First-principles data

When the C(O)–H(i) complex in α-quartz SiO2 (P3221) (charge state 0, C1 symmetry) is calculated with r²SCAN, the bond length C-H (at the defect) is 1.086 Å and the net spin moment is 1 μB.